r²SCAN gives SiGeO4 (P-4m2) (remark: doubtful: it includes the strain energy of another functional's geometry) an energy of formation of -2.19 eV per atom.